With ωB97M-V//ωB97X-D3(BJ), we obtain for the gas-phase dissociation AlMe2(OtBu)⁺ → AlMe2⁺ + OtBu (remark: not checked against measurements) a ΔE of dissociation at 0 K of 2.24 eV.

With ωB97M-V//ωB97X-D3(BJ), we obtain for the unimolecular decomposition of the free GeCl2(NH2)2 cation to Cl + GeCl(NH2)2⁺ (remark: not checked against measurements) a ΔE of dissociation at 0 K of 1.42 eV.

Calculations on the gas-phase dissociation Sc(SiMe3)Cl2⁻ → ScCl2⁻ + SiMe3 with ωB97M-V//ωB97X-D3(BJ) (remark: not checked against measurements) yield a ΔE of dissociation at 0 K of 2.45 eV.

Calculations on the gas-phase dissociation Al(iPr)Cl⁺ → Al(iPr)⁺ + Cl with ωB97M-V//ωB97X-D3(BJ) (remark: not checked against measurements) yield a ΔE of dissociation at 0 K of 4.08 eV.